Calculated properties

Task: estimate the PBE+D3(BJ) result for an ultrathin sheet of 2H epsilon-gallium monoselenide (1-layer slab).
Answer: formation energy -0.51 eV per atom

Task: estimate the MACE-MPA-0 (machine-learned potential) result for ZnCdSc4O8 (R3m, #160).
Answer: formation energy -2.93 eV per atom